Calculated properties

At the rev-vdW-DF2 level, the Ru(10-11) surface with adsorbed Ru(cyclo[C(CHCH3)CHCHCHCHCH])(CH2CHCHCH2) (remark: a bond is so stretched that an adsorbate may be little more than its pieces) shows a net Bader charge on the adsorbate of -0.77 e, a work function change on adsorption (one adsorbate per 1.59 nm²) of -1.11 eV and a highest harmonic wavenumber of the adsorbate of 3087 cm-1.